DFT results

LiMo3O8Y (P3m1, #156), element: Li by LDA → principal component of the electric field gradient at the lithium nucleus -0.199 10²¹ V/m², EFG asymmetry parameter η at Li 0.00, C_Q(⁷Li) 0.193 MHz, ⁷Li NQR frequency 0.096 MHz